SrMoFeP₂ (I-4m2), magnetic ordering: 120° spiral
functional: HSE06 hybrid DFT
computed E_gap: 0.00 eV

PbZnTe2 (R3m)
functional: DFT-LDA
hole eff. mass (directional harmonic avg.): 0.281 m_e

MgHf₂C (R3m), same cell size and shape as MgTi₂C
functional: HISS
computed E_gap: 0.00 eV

In₄HgTe₃ (P2/c)
functional: DFT (PBEsol)
computed E_gap: 0.00 eV

RuCoCu₂Al₂ (Fmm2)
functional: PET-OMat-S (machine-learned potential)
remark: doubtful: it relaxed to a cell whose proportions differ from the given one's by over 8%
enthalpy of formation: 0.00 eV atom⁻¹

W₂Pb₂S₅Se₃ (P3m1), 1.5 GPa
functional: rev-vdW-DF2
remark: doubtful: this method may have relaxed the cell to another structure than the given one
cell volume per atom: 20.9 A^3/atom

Ti₁₅Al₆Bi₂As (Fmmm)
functional: r2SCAN meta-GGA
enthalpy of formation: -0.37 eV atom⁻¹

Cr2B (Fddd), +1.5% uniaxial strain along [100]
functional: r2SCAN meta-GGA
d_max from B to its first coordination shell: 2.214 Å
mean transverse strain ε_trans: -0.316 %